First-principles data

amorphous InGaZnO4 capped with amorphous HfO2, Zn atom (bonded to 4 O at 1.92 to 2.07 Å; 3.6 Å from the defect's centre; 1.2 Å into the amorphous HfO2 from the interface) at an O vacancy (charge +2; 2.4 Å into the amorphous InGaZnO4 from the interface) in a stack by HSE06 ΔSCF (remark: atoms' shifts narrowly missed their lab check; one small model of the interface; includes a wider rearrangement of the stack; atoms move off their sites) → Zn 2p core-level shift relative to the same atom in the defect-free structure 0.40 eV
an extra Mo atom in amorphous HfAl2O5, charge +3, mean over cells by DFT (r2SCAN) (remark: a learned potential made the glass) → Mo Bader charge, initial configuration of migration 1.89 e, total spin moment at the initial state (IS) of the hop 3 Bohr magnetons, Mo nearest-neighbor distance before migration 2.05 Å, strain energy of the glass in the initial state of migration 4.68 eV
amorphous indium zinc oxide with an atomic In:Zn ratio of 1:2, O atom (bonded to 3 In and 1 Zn; to 3 In and 2 Zn without the defect; 3.20 Å from the defect) at an O vacancy (charge 0; the missing O was bonded to 3 In and 2 Zn; nearest metals Zn at 1.6 Å, In at 1.9 Å, In at 2.4 Å, Zn at 2.4 Å and In at 2.7 Å) by LAK on r2SCAN geometries (remark: such values missed their lab check; a learned potential made the glass; includes a lasting rearrangement of the glass) → NQCC C_Q for ¹⁷O 1.94 MHz
a-SiO2 with 4.1 surface OH sites per nm², band of the O-H stretch of OH bonded to Hf (the lower in wavenumber of 2 such; one mode per cell) at the reacting site after the step O-H* + O-Hf(OH)3* → (O)2Hf(OH)2* + H2O (earlier: HfCl4 binds at O-H and loses Cl as HCl, then H2O replaces the grafted group's Cl with OH, releasing HCl (three times)), slab model with a cell area of 1.5 nm² by rev-vdW-DF2 (remark: such values missed their lab check in r2SCAN+rVV10; one small patch, and a learned potential made the glass; the product may have lower forms) → wave number (harmonic) 3710 1/cm
wurtzite GaN in P63mc, Sr on Ga's site, charge 0, spin 1/2, about Cs symmetry, nucleus: Ga with 4 N at 1.92 to 1.98 Å, 1.98 Å from the atom with the most spin by PBEsol on HSE06 geometries → ⁶⁹Ga quadrupole coupling constant 20.0 MHz, atomic spin population (Voronoi partitioning) -0.001 electrons
Al,Ta-codoped polar orthorhombic HfO2 (Pca2₁) with 6.25% Al and 6.25% Ta on the cation sites, (001) film under 0% biaxial strain, one quasirandom Hf28Al2Ta2O64 supercell, lowest of the unconstrained polarization-reversal paths found, 32 f.u. reversed by HSE06 on r2SCAN+rVV10 geometries → calculated band gap (at the transition state) 5.55 eV
monoclinic (P21/c) Hf0.5Zr0.5O2 with Mg on 6.25% of the cation sites and compensating vacancies on 3.12% of the O sites, clamped to the polar phase's (111) plane at -2% biaxial strain, in its own lowest orientation, one quasi-random Hf15Zr15Mg2O62 cell by r2SCAN+rVV10 (remark: not checked against measurements; the monoclinic phase is strongly distorted) → minimum pseudocubic lattice parameter 5.055 Å, intermediate pseudocubic lattice parameter 5.132 Å, largest pseudocubic lattice parameter 5.292 Å
[WOF4(H2O)]⁻ + H⁺ + e⁻ ⇌ [WF4(OH)(H2O)]⁻ couple in water by PBE0-D3(BJ)/SMD//B3LYP-D4 with no outer waters (remark: the same calculation in ωB97M-V/SMD missed its lab check; the method's mean absolute error on like measurements is 0.38 V) → standard redox potential (vs. SHE) -0.93 V
P21/c Hf0.25Zr0.75O2 with 12.5% of the cations replaced by Sc, charge-balanced by O vacancies at 3.12% site concentration, zero stress, one Zr21Hf7Sc4O62 special quasirandom structure (SQS) by DFT (r2SCAN) → one third of the trace of the static dielectric tensor at fixed strain 18.8, smallest principal component of the clamped static dielectric tensor 16.1, intermediate principal static dielectric constant at constant strain 19.7, highest principal component of the static clamped-strain permittivity 20.5
β-gallium oxide in C2/m, monoclinic, S_O–In_Ga complex, charge +1, spin 1/2, on the O site with 3 Ga at a mean 1.91 Å and the Ga site with 6 O at a mean 2.00 Å, about C1 symmetry, nucleus: In with 5 O at 2.06 to 2.18 Å and 1 S at 2.53 Å, part of the defect, 2.53 Å from the atom with the most spin by PBEsol on HSE06 geometries (remark: this charge is never the stable one; the isotropic part lacks core polarization) → ¹¹⁵In isotropic hyperfine constant 85.5 MHz, ¹¹⁵In dipolar hyperfine coupling T (A∥ = A_iso + 2T) 20.9 MHz
Si3H8* → SiH3SiHSiH3* + H* on Si-terminated tetragonal WSi2(112) with 9.6 preadsorbed Si atoms/nm², periodic surface cell of 1.24 square nanometres by harmonic transition-state theory on RPBE//rev-vdW-DF2 → base-10 logarithm of the reactive sticking coefficient at 300 °C -13.1
freestanding (100)-oriented nonpolar Pbcn ZrO2 thin film with a thickness of 6 cation layers, indices for (a, b, c) = (5.0, 5.6, 5.2) Å, 2 H2O(ads) per 29 Å² on each side by HSE06 on r2SCAN+rVV10 geometries (remark: the same calculation in r2SCAN+rVV10 missed its lab check; the Pbcn crystal isn't quite a minimum; the bare film is only metastable) → ΔE per adsorbed H2O with respect to the clean film (negative when adsorption is favored) -1.800 eV
gaseous TeOBr2, name: dibromooxotellurium by binary-encounter-Bethe (BEB) theory on G0W0 levels//ωB97X-D3(BJ) (remark: not checked against measurements) → electron kinetic energy at the ionisation cross-section peak (E_peak) 66 eV
germanium (Ge), V_Ge–Sn_Ge complex, lowest-energy configuration for each charge state by DFT (r2SCAN) → relaxation volume for q = -2, EF at the VBM -14.2 Å3, relaxation volume for q = -2, EF at the CBM -29.1 Å3, slope of defect formation energy vs. (001) biaxial tensile strain, charge state -2, Fermi level at VBM 83 meV/%, strain derivative of the defect formation energy for uniaxial stress along [110] (tensile strain positive), charge state -2, EF at the VBM, minimum over defect orientations -32 meV/%, upper limit over orientations of the formation energy vs. tensile strain slope, uniaxial stress along [110], charge -2, Fermi energy at the valence band edge 113 meV/%
Co(iPr-dad)2 adsorbed on Co/Si-terminated CoSi2(110), iPr-dad: 1,4-diisopropyl-1,4-diazabutadiene by rev-vdW-DF2 → zero-point energy change on adsorption (ΔZPE) 0.03 eV, Bader net charge Q_ads 0.15 e, Δφ on adsorption at 1.62 nm² per adsorbate -1.33 eV, highest harmonic wavenumber of the adsorbate 3088 1/cm
fluorinated monoclinic HfO2(001), with 7.6 bridging F per nm², C atom (bonded to 3 H and C) of intact adsorbed EtOH, coverage 0.95 per nm² by r2SCAN ΔSCF on r2SCAN+rVV10 geometries (remark: not checked against measurements; one of several forms of this termination; the surface is metastable, as it has a lower form) → C 1s BE shift relative to the free EtOH molecule (C bonded to 3 H and C) 0.22 eV, initial-state part of the C 1s shift (relative to C bonded to 3 H and C in gaseous EtOH) 1.19 eV, final-state (screening) part of the C 1s shift (relative to C bonded to 3 H and C in gaseous EtOH) -0.97 eV